{"formula": "VMoSi", "sg": "Ima2", "case": "in the unit cell of TiMoSi", "xc": "r2SCAN", "resistivity ρ at 300 K [μΩ·cm]": 84.2}
{"formula": "RuIr", "sg": "P4/nmm", "case": "in the unit cell of RuNi", "xc": "PBEsol", "resistivity ρ at 300 K [μΩ·cm]": 3.8}
{"formula": "VTaNb", "sg": "I4mm", "xc": "PBEsol", "resistivity ρ at 300 K [μΩ·cm]": 26.9}
{"formula": "W4Cu", "sg": "I4/m", "xc": "r2SCAN", "resistivity ρ at 300 K [μΩ·cm]": 33.3}